Simulation summary

| Crystal | Space group | Method | Remark | Result | experiment |
|---|---|---|---|---|---|
| TiB | Cmcm | PET-OMAD-S (machine-learned potential) | - | Hill shear modulus 159.7 GPa; aggregate Young's modulus Y (VRH) 372.5 GPa; Voigt-Reuss-Hill Poisson ratio ν_VRH 0.166; longitudinal sound velocity v_l (polycrystalline) 9.227 km s⁻¹; v_t (polycrystal) 5.838 km s⁻¹; Debye temperature from elastic wave velocities 876.1 K | TiB (Pnma): Young's modulus = 467 GPa, Debye temperature = 662 K (calorimetric, traces of TiB2, low-temperature specific heat) |
| Hg3BeTe4 | I-42m | r2SCAN meta-GGA | - | Hill shear modulus 18.27 GPa; aggregate Young's modulus Y (VRH) 48.18 GPa; elastic stiffness constant C11 59.93 GPa; elastic stiffness constant C12 36.66 GPa; elastic stiffness constant C13 36.77 GPa | - |
| TaCaNO2 | P4mm | SevenNet-0+D3(BJ) (machine-learned potential) | doubtful: it relaxed to a cell whose proportions differ from the given one's by over 8% | Hill shear modulus 58.06 GPa; aggregate Young's modulus Y (VRH) 154.3 GPa; elastic stiffness constant C11 324.9 GPa; elastic stiffness constant C12 74.34 GPa; elastic stiffness constant C13 112.4 GPa; elastic stiffness constant C33 162.5 GPa | - |
| ZrMoSe4 | P-6m2 | GFN1-xTB (tight binding) | doubtful: it relaxed to a cell whose proportions differ from the given one's by over 8% | Hill shear modulus 15.81 GPa; aggregate Young's modulus Y (VRH) 42.49 GPa; elastic stiffness constant C11 111.4 GPa; elastic stiffness constant C12 43.37 GPa; elastic stiffness constant C13 13.55 GPa | - |